Simulation summary

TiNi₂Au in #59; r2SCAN meta-GGA; average Bader volume of Ti: 9.3 Å^3; average Bader volume of Ni: 12.4 Å^3; average Bader volume of Au: 18.8 Å^3